Computed values

nickel zirconium oxide (Ni2ZrO5) (P21/c, #14); r2SCAN+U (remark: the magnetic order is undecided); magnetization M 0.2 μB per atom
barium yttrium tungsten telluride (BaY2WTe6) (P-1, #2); DFT (r2SCAN); density 5.70 g/cm3; energy relative to competing phases 77 meV atom⁻¹; cohesive energy 4.44 eV/atom; DOS at EF 0.06 per eV per atom
La-Hg compound LaHg2 (P63/mmc, #194), (11-20) surface; DFT (r2SCAN); γ_surf 0.8 J/m2
lithium aluminum silicide (LiAlSi2) (Imm2, #44); HSE06 with spin-orbit coupling; ΔEg (smallest vertical gap minus band gap, HSE06 with SOC) 0.41 eV; spin–orbit lowering of the HSE06 gap Eg 0.00 eV